Simulation summary

| Compound | Space group | Method | Result |
|---|---|---|---|
| BaAu3Sn | P4/nmm | r2SCAN | E_form -0.58 eV/atom |
| SrCo2Zn3 | P6/mmm | r2SCAN | bare intraband plasma frequency ħω_p 3.16 eV; lowest plasmon energy 11.94 eV; plasmonic figure of merit −ε′/ε″ at 633 nm 0.38; absorptance averaged over the solar spectrum in the opaque limit 40 %; daylight transmittance of a 10 nm film 28 %; average interband ε₂ between 800 and 2500 nm 39 |